When sodium lithium arsenide (NaLi2As) (P63/mmc) (start: r²SCAN) is calculated with derived from G0W0 from r2SCAN, the calculated absolute deviation of the G₀W₀ quasiparticle gap from 2.3 eV is 0.30 eV.
We ran derived from G0W0 from r2SCAN on gallium aluminum selenide (Ga3AlSe4) (P3m1) (start: r²SCAN) and found that its calculated absolute deviation of the G₀W₀ quasiparticle gap from 2.3 eV is 0.11 eV.